Computed values

At the r2SCAN meta-GGA level, TiZrAgS4 (Imm2) shows an elastic constant (C11) of 108 GPa, an elastic constant (C12) of 54.1 GPa, an elastic constant (C13) of 61.6 GPa, an elastic constant (C22) of 137 GPa, an elastic constant (C23) of 71.9 GPa and an elastic constant (C33) of 95.2 GPa. According to r2SCAN+rVV10, Zn3Cs2SiAs4 (C222) has a formation energy of -0.48 eV/atom. At the r2SCAN meta-GGA level, Ga9Cu2La3 (Immm) shows a nearest neighbours (Cu–Ga) of 2.50 Å, a nearest neighbours (Ga–Ga) of 2.62 Å and a nearest neighbours (La–Ga) of 3.17 Å. At the r2SCAN meta-GGA level, AuPd12Fe3 (P4/mmm) shows a calculated band gap with spin-orbit coupling of 0.00 eV.